Simulation summary

A Ga atom (bonded to 5 O; 3.32 Å from the defect) at interstitial H (charge -1; as H on metal; nearest metals Ga at 1.6 Å, Zn at 2.5 Å, Zn at 2.8 Å, Ga at 3.1 Å and Ga at 3.2 Å) in a-InGaZnO4 obtained at a quenching rate of 270 K ps⁻¹ was studied in LAK on r2SCAN geometries (remark: such values missed their lab check; a learned potential made the glass; usually not the lowest form at this charge), where its quadrupole coupling C_Q of ⁷¹Ga equals -12.0 MHz.